Simulation summary

According to r²SCAN, of the electrons alone, at long wavelengths, NaAsS2 in C2/c has a birefringence magnitude of 0.999 and a refr. index of 2.594.

At the r²SCAN+rVV10 level, NaAu5Cd4 in P4/mmm shows a theoretical density of 12.84 g cm⁻³, a signed distance to the hull of all other phases (positive above) of 49 meV atom⁻¹, an E_coh of 2.75 eV per atom and a DOS at the Fermi level of 0.26 per eV per atom.

According to r²SCAN, Ac3AlO6 in Cmc21 has an electron effective mass of 0.41 m0.

At the r²SCAN level, BaZn2ThO5 in P4/mmm (remark: or more) shows a hole effective mass in the heaviest direction of 50 m0.